Within HSE06, Si substituting for Al near the a-Al$_{2}$O$_{3}$/a-SiO$_{2}$ interface (4.9 Å into the amorphous Al2O3 from interface 2, at a site bonded to 5 O) (remark: one site in one model; a metastable level; the glass itself may hold the carrier; includes a wider rearrangement of the stack; this method missed its lab check) is found to have an E$_{t}$ − E$_{v}$ (+2/+1), a-Al$_{2}$O$_{3}$ of 0.07 eV, an E$_{C}$ − E$_{t}$ (+2/+1, a-Al$_{2}$O$_{3}$) of 5.37 eV, an E$_{t}$ − E$_{v}$ (+2/+1), a-SiO$_{2}$ of 0.56 eV, an E$_{C}$ − E$_{t}$ (+2/+1, a-SiO$_{2}$) of 6.92 eV, an E$_{t}$ − E$_{v}$ (+1/0), a-Al$_{2}$O$_{3}$ of 5.18 eV and an E$_{C}$ − E$_{t}$ (+1/0, a-Al$_{2}$O$_{3}$) of 0.25 eV.